A Cd-on-Zn substitution in rhombohedral Ca2MgZn3 (space group R-3m) (1 in every 12 substituted) was studied in DFT (r2SCAN), where its density of states within about 0.4 eV of the Fermi energy equals 0.547 states/eV per atom.

A neutral missing Pt atom (site 2 of 4) in tetragonal Pt9In2Bi (space group P4/mmm) (24-site supercell) was studied in mBEEF, where its density of states within about 0.4 eV of the Fermi energy equals 0.454 states/eV per atom.

PuFe3B2 (space group P6/mmm) was studied in r2SCAN-L (remark: doubtful), where its density of states within about 0.4 eV of the Fermi energy equals 1.096 states/eV per atom, its spin polarization near the Fermi level equals 65.77 % and its maximum local spin moment equals 4.718 Bohr magnetons.

Within hybrid DFT (HSE06), a neutral missing Ti atom (15-fold site) in orthorhombic Ti4N (space group Cmmm) (30-site supercell) is found to have a density of states within about 0.4 eV of the Fermi energy of 0.558 states/eV per atom.

Within DFT-PBEsol, an O-on-N substitution (site 4 of 5) in monoclinic TaNb4N5 (space group Cm) (20% O substitution) is found to have a density of states within about 0.4 eV of the Fermi energy of 0.316 states/eV per atom.

Within hybrid DFT (HSE06), Ta2NbNi3Al6 (space group Cm) is found to have a density of states within about 0.4 eV of the Fermi energy of 0.455 states/eV per atom.

Within DFT (LDA), Li substituting for Ru in Ru2Al3 (space group I4/mmm) (10% Li) is found to have a density of states within about 0.4 eV of the Fermi energy of 0.328 states/eV per atom.

Within DFT (r2SCAN), a neutral Pt vacancy (site 2 of 2) in YRh2Pt (space group C2/m) (36-atom cell) is found to have a density of states within about 0.4 eV of the Fermi energy of 0.692 states/eV per atom.

monoclinic Mg2Ru2P (space group C2/m) was studied in AM05, where its density of states within about 0.4 eV of the Fermi energy equals 0.378 states/eV per atom.

Re substituting for Si (site 2 of 2) in Pd2Si (space group P-62m) (16.7% Re) was studied in HSE12s, where its density of states within about 0.4 eV of the Fermi energy equals 0.276 states/eV per atom.

A neutral missing Mo atom in tetragonal HfTiMoPd (space group P4mm) (32-site supercell) was studied in DFT-PBEsol, where its density of states within about 0.4 eV of the Fermi energy equals 0.768 states/eV per atom.

A Sn-on-Hg substitution in cubic Ag3Hg (space group Pm-3m) (1 in every 8 substituted) was studied in WC, where its density of states within about 0.4 eV of the Fermi energy equals 0.269 states/eV per atom.

Within hybrid DFT (HSE06), Sb substituting for Pt in PtTe2 (space group P-3m1) (1 in 9) is found to have a density of states within about 0.4 eV of the Fermi energy of 0.288 states/eV per atom.

Within rMS-RPBEl, a neutral missing As atom in hexagonal BaCuAs (space group P6_3/mmc) (24-site supercell) is found to have a density of states within about 0.4 eV of the Fermi energy of 0.390 states/eV per atom.

A neutral Sb vacancy (4-fold site) in Sr2LaRh4Sb3 (space group P-4m2) (30-atom cell) was studied in DFT (r2SCAN), where its density of states within about 0.4 eV of the Fermi energy equals 0.651 states/eV per atom.

A neutral missing Pd atom in orthorhombic Sr3Pd (space group Cmcm) (24-site supercell) was studied in hybrid DFT (HSE06), where its density of states within about 0.4 eV of the Fermi energy equals 0.638 states/eV per atom.

Within mBEEF, monoclinic Ta4WTe10 (space group Cm) is found to have a density of states within about 0.4 eV of the Fermi energy of 0.588 states/eV per atom.

Within DFT (r2SCAN), a neutral Ge self-interstitial in monoclinic SnGe8C (space group Cm) (30-site supercell) is found to have a density of states within about 0.4 eV of the Fermi energy of 0.179 states/eV per atom.

Within hybrid DFT (HSE06), a neutral Hf antisite on the Ti site (site 2 of 3) in tetragonal HfTi5N6 (space group P4/mmm) (48-site supercell) is found to have a density of states within about 0.4 eV of the Fermi energy of 0.323 states/eV per atom.

A Ga-on-Zn substitution in hexagonal BaNi3Zn2 (space group P6/mmm) (16.7% Ga substitution) was studied in DFT-PBEsol, where its density of states within about 0.4 eV of the Fermi energy equals 0.486 states/eV per atom.

Within HSE03, In substituting for Pd (site 1 of 4) in NbPd9Ag2 (space group P4/mmm) (1 in 18) is found to have a density of states within about 0.4 eV of the Fermi energy of 0.604 states/eV per atom.

A Pd-on-Cu substitution (site 1 of 4) in orthorhombic PtAg3Cu4 (space group Pmm2) (12.5% Pd substitution) was studied in DFT-PBEsol, where its density of states within about 0.4 eV of the Fermi energy equals 0.338 states/eV per atom.

hexagonal HfCrAs (space group P-62m) was studied in hybrid DFT (HSE06), where its density of states within about 0.4 eV of the Fermi energy equals 0.410 states/eV per atom.

A Zn-on-Mg substitution in tetragonal CaMgIn (space group I4/mmm) (1 in every 10 substituted) was studied in DFT (LDA), where its density of states within about 0.4 eV of the Fermi energy equals 0.619 states/eV per atom.